Formula	Case	Theory	Remark	Result
M-phase (P21/c) ZrO2 (-111) film with 6 layers of metal ions and vacuum on both sides	bare, doped with 1 Hf for Zr per 44 Å² cell, dopants in the middle layers	r2SCAN+rVV10	not checked against measurements	solution energy (taking up monoclinic HfO2 and giving off monoclinic ZrO2) 0.009 eV per Hf; size of the change in the vacuum-level discontinuity caused by doping 0.03 eV
free-standing GeO2(110) thin film (rutile, P42/mnm, 6 cation layers)	2×1 cell, bare, doped with 1 Hf for Ge per 36 Å² cell, dopants in the middle layers	r2SCAN on r2SCAN+rVV10 geometries	not checked against measurements	solution energy (taking up monoclinic HfO2 and giving off rutile GeO2) 1.527 eV per Hf; size of the change in the vacuum-level discontinuity caused by doping 0.04 eV